- SiH3(OH) on hydroxylated α-cristobalite SiO2(101) with 4.9 Q3 silanols per nm², coverage 0.61 per nm², intact: r2SCAN+rVV10 (remark: this method missed its lab check) adsorption energy, negative when adsorption is favourable -0.73 eV
- SnCl4 on fluorinated α-Al2O3(0001) with 15.3 bridging F/nm², coverage 0.73 per nm², intact: HSE06-D3//r2SCAN+rVV10 (remark: not checked against measurements) adsorption energy, negative when adsorption is favourable -0.51 eV